Formula; Space group; expt.; Theory; ΔHf [eV atom⁻¹]
CaNiPt4; P-6m2; -; r2SCAN meta-GGA; -0.52
Cu3GeS4; I-42m; -; r2SCAN meta-GGA; -0.43
LiSr4(PO4)3; I-42d; -; r2SCAN meta-GGA; -3.04
SrCuMg30O32; P4/mmm; -; r²SCAN+U; -2.93
rhombohedral LaAlO3; R-3c; formation enthalpy -1801.6 kJ/mol (perovskite, 298 K); DFT (PBEsol); -3.40
half-Heusler lithium zinc arsenide; -; -; r2SCAN meta-GGA; -0.63
SrHfN2; Pna21; -; r2SCAN meta-GGA; -1.59
Sc3AsSe3; I4132; -; r²SCAN+rVV10; -1.86
Be2SeS; I-42d; -; HSE06 hybrid DFT; -1.06
Mn2GeTe; Ima2; -; r2SCAN meta-GGA; -0.10
Sr13Nd3Al8Ta8O48; F-43m; -; r2SCAN meta-GGA; -3.32
LaBiHfO6; P312; -; r2SCAN meta-GGA; -2.65
BaSiTeO6; P312; -; r²SCAN+rVV10; -2.35
Ga2Ge2AsTe; R3m; -; r²SCAN+rVV10; -0.27
Bi2GeTeO8; C2; -; r2SCAN meta-GGA; -1.36
Ni3Zr8IrN8Se8; R-3m; -; r2SCAN meta-GGA; -1.40
double perovskite Cs2NaBiBr6; -; -; r²SCAN+rVV10; -1.56
K4AgBiTe; R3m; -; r²SCAN+rVV10; -0.65
Ta3Os; Pm-3n; -; r2SCAN meta-GGA; -0.37
TaSi38BC40; Pmm2; -; r²SCAN+rVV10; -0.28
Y5TaN6; C2/m; -; r2SCAN meta-GGA; -1.83
ZnBeS2; Pna21; -; r2SCAN meta-GGA; -1.09
Lu3V7SbSiO24; P1; -; HSE06 hybrid DFT; -2.67
WAs2O7; P1; -; r²SCAN+U; -1.60
Zn9GeF20; C2/m; -; HSE06 hybrid DFT; -2.43
Ca7Pb2Ge7F48; R3; -; r2SCAN meta-GGA; -3.17
BiGa2S4; P4/nnc; -; r2SCAN meta-GGA; -0.72
NaCaCuSiC6; P3m1; -; r2SCAN meta-GGA; -0.12
ZrCuSiAs-type LaZnAsO; P4/nmm; -; HSE06 hybrid DFT; -2.01
Co4SiP3; Pm; -; r2SCAN meta-GGA; -0.52
Li8Sr3Ca3Si4N12; P1; -; r2SCAN meta-GGA; -1.09
K3Sr16Sm5As2S22; Cm; -; r²SCAN+rVV10; -2.33